According to HSE06 hybrid DFT, the scandium chromium germanide ScCr$_2$Ge$_2$ (space group I4/mmm, No. 139) has a ΔE$_f$ of -0.4 eV/atom.
According to r2SCAN+rVV10, the gallium aluminum nitride Ga$_4$Al$_3$N$_7$ (space group R3m, No. 160) (remark: doubtful: it includes the strain energy of another functional's geometry) has a ΔE$_f$ of -0.8 eV/atom.
At the PBEsol+DMFT level, the titanium tin niobium selenide TiSn$_2$NbSe$_8$ (space group P3m1, No. 156) shows a largest paramagnetic-state d-shell local moment at long times of 0.270 μ_B, a maximum equal-time d-shell moment of 1.722 μ_B and a mass enhancement m*/m of 1.185.
At the rev-vdW-DF2 level, CrVO4-type indium orthovanadate shows a calculated band gap E$_g$ of 3.2 eV.
According to SevenNet-l3i5 (machine-learned potential), the iridium germanide IrGe (space group C2/m, No. 12) has a compression modulus of 194 GPa.
According to HSE06 hybrid DFT, AlTiO3 (space group R3m) has a net spin moment of 0.2 μ_B/atom.
According to PET-OMat-S (machine-learned potential), the Co-Au-Ag-In compound CoAu$_2$AgIn$_2$ (space group R3m, No. 160) has a C11 of 71.11 GPa, a C12 of 74.94 GPa, a C13 of 72.43 GPa, a C33 of 80.09 GPa and a C44 of -0.84 GPa.
According to r2SCAN+rVV10, the Au-Ag-Ga compound Au$_2$Ag$_2$Ga (space group P4/mbm, No. 127) has a density of states within about 0.2 eV of the Fermi energy of 0.302 states/eV per atom.
According to DFT-LDA, D022 VPt3 (space group I4/mmm) has a density of states within about 0.2 eV of the Fermi energy of 0.953 states/eV per atom, an average band velocity magnitude at E$_F$ of 3.032 10⁵ m/s, a spin polarisation near the Fermi level of 25.71 % and a largest local spin magnetic moment μ$_{spin}$ of 0.502 μ_B. As measured, VPt3 (phase not stated) has an ordered moment of 1 μB (for V, 1.7 K, atomically ordered).
At the HISS+SOC level, ordered ZnHf$_{0.5}$Zr$_{0.5}$N$_2$ (space group P2/m, No. 10) shows a Debye temperature from elastic constants of 399.5 K.
According to SevenNet-l3i5 (machine-learned potential), the Sc-Pt-Zn compound ScPt$_6$Zn (space group P4/mmm, No. 123) has a lowest Γ-point phonon frequency excluding acoustic modes (imaginary reported as negative) of 71.20 1/cm.
According to PET-OMat-S (machine-learned potential), the Sc-Co-Ag compound Sc$_4$CoAg$_3$ (space group P4/mmm, No. 123) (+3.6% axial strain in the [001] direction) has an E$_{strained}$ − E$_{unstrained}$ of 3.428 meV atom⁻¹ and a σ (uniaxial, tension positive) of 1.480 GPa.
According to r2SCAN meta-GGA, Co2MnNi6 (space group C2/m) has a mean atomic volume of 11 Å3/atom.
At the HSE06 hybrid DFT level, the iron silicide FeSi$_5$ (space group I4/mcm, No. 140) ((001) biaxial strain, ε$_∥$ = -3%, ε$_⊥$ = 0) shows a density of states within about 0.4 eV of the Fermi energy of 0.324 states/eV per atom, an E$_{strained}$ − E$_{unstrained}$ of 29.11 meV atom⁻¹ and an average in-plane stress (tensile positive) of -13.33 GPa.
According to SevenNet-l3i5 (machine-learned potential), Cd4HgTe2Se3 (space group Cm) has a ΔE$_f$ of -0.5 eV/atom.
According to AM05, the Ti-Ir compound TiIr (space group P4/mmm, No. 123) (-1.6% axial strain in the [110] direction) has a density of states within about 0.2 eV of the Fermi energy of 0.987 states/eV per atom and an average band velocity magnitude at E$_F$ of 4.274 10⁵ m/s.
At the DFT (PBEsol) level, AuAsS$_4$ (space group C2/c, No. 15) shows a calculated smallest valence-to-conduction band gap at the same k-point of 0.952 eV.
According to r2SCAN meta-GGA, Mg2IrCuO6 (space group R3) has a density of states within about 0.2 eV of the Fermi energy of 0.648 states/eV per atom.
At the HSE06 hybrid DFT level, Sr$_2$GeO$_2$Te$_2$ (space group C2/m, No. 12) (at 6 GPa) shows a mean atomic volume of 21 Å3/atom.
According to DFT (PBEsol), SnPb$_5$SeTe$_5$ (space group Cm, No. 8) (remark: doubtful) has an effective mass of electrons of 0.12 m0.
According to MACE-MPA-0+D3(BJ) (machine-learned potential), CsMg4SbBi2 (space group P4/mmm) has a mean atomic volume of 32 Å3/atom.
At the r2SCAN meta-GGA level, the calcium scandium oxide Ca$_2$Sc$_3$O$_6$ (space group C2/m, No. 12) shows a density of states within about 0.4 eV of the Fermi energy of 0.262 states/eV per atom, a G$_H$ of 86.84 GPa, an E$_{VRH}$ of 214.2 GPa, a Poisson's ratio (Voigt–Reuss–Hill average) of 0.233, a longitudinal sound speed in the polycrystalline material of 8.261 km s⁻¹ and an isotropic aggregate V$_S$ of 4.872 km s⁻¹.
At the PBEsol+DMFT level, the W-Co compound WCo$_5$ (space group Cmmm, No. 65) shows a largest paramagnetic-state d-shell local moment at long times of 0.387 μ_B, a maximum equal-time d-shell moment of 1.501 μ_B and a mass enhancement m*/m of 1.642.
According to DFT (PBEsol), LiBaSrO$_6$At (space group F-43m, No. 216) has a ΔE$_f$ of -1.8 eV/atom.